DFT results

| Formula | Theory | Remark | Standard deviation across samples of the (+1/-1) charge transition level, using the most stable site for each charge state (hydride only for charge -1) [eV] | σ[ε(+1/-1)] over samples, each charge at its lowest-energy site [eV] |
|---|---|---|---|---|
| a-In-Ga-Mg-O (In:Ga:Mg = 1:1:1) containing an H_i defect | HISS | a learned potential made the glass; not checked against measurements | 0.17 | 0.22 |